First-principles data

Crystal, Case, Functional, Remark, Result
gaseous RuO2Br, name: bromodioxoruthenium, B2GP-PLYP-D3(BJ)//ωB97X-D3(BJ), not checked against measurements; a ground state's spin is unsure, adiabatic ionization energy 10.09 eV
gaseous CoO2, name: cobalt dioxide, B2GP-PLYP-D3(BJ)//ωB97X-D3(BJ), not checked against measurements; a ground state's spin is unsure; lacks the spin-orbit correction, adiabatic ionization energy (the cation is rearranged) 9.61 eV
gaseous C3F3, name: trifluoropropargyl radical, ωB97M-V//ωB97X-D3(BJ), -, adiabatic ionization energy 8.01 eV; adiabatic electron affinity 2.15 eV
gaseous IrFCl3, name: trichlorofluoroiridium, CCSD(T)//ωB97X-D3(BJ), not checked against measurements, adiabatic ionization energy 9.99 eV; vertical electron affinity 4.35 eV; adiabatic electron affinity 4.54 eV; anion vertical detachment energy 4.67 eV
gaseous Al(NH2)3, name: triamidoaluminium, PBE0-D3(BJ)//ωB97X-D3(BJ), not checked against measurements, adiabatic ionization energy 8.76 eV
gaseous WI5, name: tungsten pentaiodide, B2GP-PLYP-D3(BJ)//ωB97X-D3(BJ), not checked against measurements; a ground state's spin is unsure; the ion may have a lower form, adiabatic ionization energy 7.41 eV
gaseous RuF6, name: ruthenium hexafluoride, ωB97M-V//ωB97X-D3(BJ), not checked against measurements; a ground state's spin is unsure; the ion may have a lower form, adiabatic ionization energy 13.74 eV
gaseous GeH3(SiMe3), name: (trimethylsilyl)germane, B2GP-PLYP-D3(BJ)//ωB97X-D3(BJ), not checked against measurements, adiabatic ionization energy 8.43 eV
gaseous NiO(OH), name: hydroxooxonickel, ωB97M-V//ωB97X-D3(BJ), not checked against measurements; a ground state's spin is unsure, adiabatic ionization energy 10.66 eV
gaseous CH3CCl3, "name: 1,1,1-trichloroethane", ωB97M-V//ωB97X-D3(BJ), not checked against measurements, adiabatic ionization energy (the cation is in loosely held pieces) 10.56 eV; adiabatic electron affinity (the anion is in loosely held pieces) 0.84 eV
gaseous CH3CH2N(CH2CH2)CH2CH3, -, ωB97M-V//ωB97X-D3(BJ), not checked against measurements, adiabatic ionization energy (the cation is rearranged) 4.39 eV
gaseous NF2Cl, name: chlorodifluoroamine, r2SCAN-D4//ωB97X-D3(BJ), not checked against measurements, adiabatic ionization energy 11.01 eV; adiabatic electron affinity (the anion is in loosely held pieces) 2.43 eV; anion vertical detachment energy (the anion is in loosely held pieces) 3.67 eV
gaseous IrI, name: iridium monoiodide, PBE0-D3(BJ)//ωB97X-D3(BJ), "not checked against measurements; includes a large, rough spin-orbit shift; the ion may have a lower form", adiabatic ionization energy 8.51 eV
gaseous ScCl2(CO), name: carbonyldichloroscandium, ωB97M-V//ωB97X-D3(BJ), not checked against measurements, adiabatic ionization energy 7.13 eV
gaseous Al(tBu)3, name: tris(tert-butyl)aluminium, r2SCAN-D4//ωB97X-D3(BJ), -, adiabatic ionization energy 7.11 eV
gaseous HCOOH, name: formic acid, r2SCAN-D4//ωB97X-D3(BJ), -, adiabatic ionization energy 10.99 eV
gaseous BCl2(NMe2), name: dichloro(dimethylamino)borane, CCSD(T)//ωB97X-D3(BJ), not checked against measurements, adiabatic ionization energy 9.22 eV
gaseous IrO4, name: iridium tetroxide, PBE0-D3(BJ)//ωB97X-D3(BJ), not checked against measurements, adiabatic ionization energy 10.19 eV; vertical electron affinity 3.17 eV; adiabatic electron affinity 3.45 eV; anion vertical detachment energy 3.69 eV
gaseous FeO2, name: iron dioxide, r2SCAN-D4//ωB97X-D3(BJ), not checked against measurements; a ground state's spin is unsure; lacks the spin-orbit correction, adiabatic ionization energy (the cation is rearranged) 10.60 eV
gaseous ZnMe(PMe3), name: methyl(trimethylphosphine)zinc, ωB97M-V//ωB97X-D3(BJ), not checked against measurements, adiabatic ionization energy 4.38 eV
gaseous TeO3, name: tellurium trioxide, ωB97M-V//ωB97X-D3(BJ), "not checked against measurements; unsure, as CCSD(T) disagrees; spin-contaminated", adiabatic ionization energy 11.38 eV
gaseous CF2CFCF2, name: pentafluoroallyl radical, CCSD(T)//ωB97X-D3(BJ), -, adiabatic ionization energy 7.85 eV; adiabatic electron affinity 1.51 eV
gaseous GaMe2(tBu), name: (tert-butyl)dimethylgallium, ωB97M-V//ωB97X-D3(BJ), not checked against measurements, adiabatic ionization energy 7.50 eV
gaseous MoCl4(OtBu), name: (tert-butoxo)tetrachloromolybdenum, ωB97M-V//ωB97X-D3(BJ), not checked against measurements, adiabatic ionization energy (the cation is rearranged) 8.23 eV; adiabatic electron affinity 3.58 eV; anion vertical detachment energy 4.02 eV